a supported Rh_5 cluster on bare c-TaN(100) with a distorted substrate was studied in DFT-PBEsol (remark: a soft, vacancy-free slab, unlike the real crystal; the same calculation in r2SCAN+rVV10 missed its lab check; reactions weren't searched for, so a lower one may exist), where its ΔE (surface-bond-breaking vs lowest-energy intact configuration) equals -0.52 eV.
an extra Cu atom in amorphous SrTiO3 (charge +2, Fermi level at mid-gap, mean over cells' lowest sites) was studied in PBEsol on r2SCAN geometries (remark: not checked against measurements; a learned potential made the glass), where its heat of solution relative to bulk Cu equals 1.16 eV and its formation energy with μ_Cu set to the energy of an isolated Cu atom equals -2.91 eV.
gadolinium-doped tetragonal HfO2 (space group P42/nmc) with Gd on 12.5% of its cation sites and compensating vacancies on 3.12% of its O sites (epitaxially strained to the (001) plane of the polar phase at 0% biaxial strain, in its own lowest-energy orientation, single Hf28Gd4O62 SQS) was studied in r2SCAN+rVV10 (remark: the tetragonal cell is distorted, and is tetragonal only on average), where its ρ equals 10.085 g/cm³ and its ω_eff of the polar phonons equals 250 cm^-1.
A Zn atom (bonded to 4 O; 3.07 Å from the defect) at an O vacancy holding one H (charge -1; as H on metal; the missing O was bonded to 1 In and 2 Zn; nearest metals Zn at 1.6 Å, Zn at 1.9 Å, In at 2.0 Å, Zn at 3.0 Å and Zn at 3.1 Å) in amorphous indium gallium zinc oxide with an atomic ratio of In:Ga:Zn = 1:1:2 was studied in DFT-r2SCAN (remark: such values missed their lab check; a learned potential made the glass; it may ionize in a larger cell; metals trap two of the electrons, and in HSE06 such forms are almost never as stable as charge +1), where its ⁶⁷Zn quadrupole coupling constant (C_Q) equals -18.6 MHz and its electric field gradient asymmetry parameter equals 0.38.
Within DFT-HSE06, an aluminum atom occupying a hafnium lattice site in 1T-HfS2 (Δμi = 0 for all elements, relative to the elemental phases) (remark: a lower state may be missing; a hybrid suits this metal reservoir poorly; not checked against measurements) is found to have a defect formation energy E^f for a mid-gap Fermi level of 2.91 eV, an equilibrium charge state for a mid-gap Fermi level of -1 e, a formation energy (charge +1, Fermi level at VBM) of 3.48 eV and a formation energy (charge -1, Fermi level at VBM) of 3.83 eV.
Within ωB97M-V//ωB97X-D3(BJ), the gas-phase dissociation FeCp(SiH3)(CO)⁻ → Fe(SiH3)(CO)⁻ + Cp (remark: not checked against measurements; the double hybrid and the other functionals disagree; spin-contaminated) is found to have a fragmentation energy at 0 K of 3.48 eV.
Within RPBE, a molybdenum atom occupying a copper lattice site in khatyrkite (Al2Cu) (remark: not checked against measurements) is found to have a trace of the relaxation volume tensor of 8.7 Å³, a slope of the defect formation energy versus biaxial strain in the (001) plane (tensile positive) of -82 meV/% and a ∂E_form/∂ε for [100] uniaxial loading with free lateral relaxation, tensile strain positive of -26 meV/%.
Within r2SCAN+rVV10 with PBEsol's Born charges and ε∞, Mg/La co-doped SrTiO3 perovskite (1 Mg replacing Ti and 2 La replacing Sr per 8 f.u.) (lowest-energy configuration found, zero stress, space group P1, pseudocubic axes a ≤ b ≤ c, single-domain response at 0 K and constant strain) (remark: this method missed its lab check; functionals disagree on how polar it is; seems to include a switch that may be irreversible; the cell is polar, so this may be a frozen ferroelectric's response; omits the quantum motion that keeps real SrTiO3 non-polar) is found to have a dielectric constant along a between fields of ±1 MV/cm of 159, a field-induced polarization along a at 1 MV/cm (stiffer sense) of 10.06 μC/cm², a volumetric energy density on charging to 1 MV cm⁻¹ in the dielectrically stiffer sense along a of 4.11 J/cm³, an induced dipole moment per unit volume along a at 1 MV/cm (softer bias polarity) of 17.87 μC/cm² and an energy storage density at 1 MV/cm along the a axis, in the softer sense of 5.72 J/cm³.
Within LC-ωPBE-D3(BJ)/SMD//B3LYP-D4, the aqueous cleavage of the B-O bond of [B(OH)2F-OSiH3]⁻ (a cluster model of borosilicate glass) by water (3 further explicit waters, in pure water, dissociative path) (remark: this method missed its lab check; the change with temperature is unreliable) is found to have a lg(k/s⁻¹) per bond from Eyring theory in pure H2O at 80 °C of 1.0 and a lg(k/s⁻¹) per bond from Eyring theory in pure H2O at 160 °C of 1.7.
Within DFT-HSE06, rhenium atom replacing hafnium in a free-standing 1T-HfSe2 monolayer (remark: a hybrid suits the metal reservoir poorly; a lower bound, as the guest's own compounds aren't counted; not checked against measurements) is found to have an E^f[D^0] at the Hf-rich limit, with hcp Re as the Re reservoir of 4.38 eV and an E^f[D^0] at the Se-rich limit, with hcp Re as the Re reservoir of -0.27 eV.
Within RPBE, C (Fd-3m) (in shear on (001) along [110], other stresses relaxed) is found to have a Cauchy shear stress at 20% shear strain of 85.5 GPa.
Within r2SCAN+rVV10, the reaction Si-O + HF → Si-F + H-O of one molecule with one Si-O bond in low-density non-crystalline SiO2 (at a typical Si–O–Si linkage of 146°, breaking bond 1.61 Å, target Si bonded to 4 O, leaving O to 2 Si) (remark: the glass is a bond-switching model; the attacked bond doesn't fully break) is found to have a transition-state ΔZPE with respect to the free molecule and the bare glass of 0.01 eV and a ΔZPE of reaction (vs. free molecule + bare glass) of 0.11 eV.
Bis(ethylcyclopentadienyl)ruthenium adsorbed on a full inhibitor layer of CF3COOH (bound by CF3COOH → C2O2F3* + ½ H2; 5.6 per nm²), less one molecule per cell, on bare TiN(100) slab (1.78 nm² supercell) was studied in transition-state theory on r2SCAN+rVV10 (remark: not checked against measurements; with estimated vibrations), where its molecular desorption activation energy from the local Arrhenius slope at 250 °C equals 0.57 eV, its log10 of the prefactor of molecular desorption in s⁻¹ at 250 °C equals 18.2, its log10 k_des (k_des in s⁻¹) for desorption of the intact molecule at 150 °C equals 11.4 and its log10 k_des (k_des in s⁻¹) for desorption of the intact molecule at 250 °C equals 12.8.
missing O atom with 2 H atoms added, near the boundary of amorphous SiO2 on amorphous InGaZnO4 (within non-crystalline SiO2, 5.6 Å from interface no. 1) was studied in DFT-r2SCAN (remark: one site in one model; the passivant doesn't stay bonded at the defect; includes a wider rearrangement of the stack; an unsure charge correction; not checked against measurements), where its defect passivation energy, H2 molecule reference, mid-gap Fermi level of amorphous InGaZnO4 (negative = energy released) equals -2.68 eV.
cubic rocksalt (B1) Al0.75Sc0.25N doped with titanium on 18.8% of the cation sites, charge-balanced by vacancies on 6.25% of the cation sites (stress-free, Al24Sc12Ti9N48 SQS supercell, one configuration) was studied in r2SCAN+rVV10, where its cell volume divided by the number of cation sites equals 18.70 Å³.
The reaction SiH2Cl* + H* → SiH2* + HCl(g) (elimination from an adsorbed fragment; the group's Cl leaves with the other site's H, and its Si atom bonds to that site) at two neighbouring atoms of a step's edge (Si-SiH2Cl and Si-H) on H-covered 4H-SiC(000-1) with bilayer steps, apart from the reacting sites (2.62 nm² surface cell) was studied in r2SCAN+rVV10 (remark: not checked against measurements), where its forward activation energy equals 2.59 eV and its ΔE‡_rev (adsorbed products) equals 0.43 eV.
Within LAK on r2SCAN geometries, an In atom (bonded to 5 O at 2.05 to 2.19 Å) in amorphous In-Zn oxide (In:Zn = 5:1) (defect-free, quenched sample 2) (remark: such values missed their lab check, which had only other elements; a learned potential made the glass) is found to have a quadrupole coupling constant C_Q of ¹¹⁵In of -190 MHz.
Within B2GP-PLYP-D3(BJ)//ωB97X-D3(BJ), the gas-phase dissociative ionization e⁻ + BMeBr2 → BBr2 + CH3⁺ + 2 e⁻ (remark: not checked against measurements) is found to have a 0 K thermochemical threshold energy of 14.16 eV.
Within r2SCAN + defect scattering theory, interstitial C in Pt2Al3 (P-3m1) (remark: not checked against measurements) is found to have a Tr(Δρ0)/(3c) (c → 0) of 46.2 μΩ cm per at.%, a specific residual resistivity along the a axis (dilute limit) of 32.2 μΩ cm per at.% and a residual resistivity increase per at.% of defects along [001], dilute limit of 74.2 μΩ cm per at.%.
atomic N adsorbed on Ru(0001) precovered with 11.8 O per nm² (1.02 nm² cell) was studied in rev-vdW-DF2, where its shortest N–Ru bond length between adsorbate and surface equals 1.92 Å.
the Al adatom on fcc Al(210) (ideal cut) was studied in DFT-r2SCAN (remark: not checked against measurements; this ideal face wouldn't be stable in equilibrium), where its Vineyard attempt frequency along [001] equals 7.3 THz and its absolute value of the imaginary vibrational frequency at the transition state, along [001] equals 0.2 THz.
Within DFT-r2SCAN, a Ga atom (neighbours O at 1.83, 1.89, 1.93, 2.02 and 2.07 Å; nearest metal Ga at 2.90 Å; 5.22 Å from the defect) at an O vacancy (charge +1; the missing O was bonded to 3 Ga; nearest metals Ga at 1.9 Å, Ga at 2.3 Å, Ga at 2.5 Å, Ga at 2.7 Å and Ga at 2.9 Å) in amorphous-phase Ga2O3 (remark: a learned potential made the glass; the structure isn't a minimum in HSE06; this form is never the stable one in HSE06) is found to have a site-projected s spin magnetisation (PAW sphere) of 0.003 electrons, a p spin population ρp inside the atom's PAW sphere of 0.001 electrons and a nd↑ − nd↓ in the atom's PAW sphere of 0.001 electrons.
A carbon atom occupying a boron lattice site in c-BAs (uncharged, spin moment 1 μB per defect, 1e20 defects per cm³) was studied in HSE06 (partly with r2SCAN force constants) + T-matrix and Boltzmann transport (remark: the same calculation in r2SCAN missed its lab check; leaves out scattering by the defect's spin or reorientation; rough, as its electronic state depends on the k-points; the force constants are rough), where its lattice thermal conductivity (LTC) at T = 200 K equals 339 W/m·K, its lattice thermal conductivity (LTC) at T = 400 K equals 217 W/m·K and its lattice thermal conductivity (LTC) at T = 600 K equals 171 W/m·K.
R-type (parallel) bilayer InSe sliding from the AbbA BccB state to the AbbA CaaC state (under 0.5 GPa of vertical compressive stress, atomic planes lettered upward, capitals mark anions) was studied in DFT (LDA) (remark: not checked against measurements), where its monolayer (1L) 2D stiffness C11 equals 57.5 N/m and its monolayer (1L) 2D stiffness C12 equals 16.5 N/m.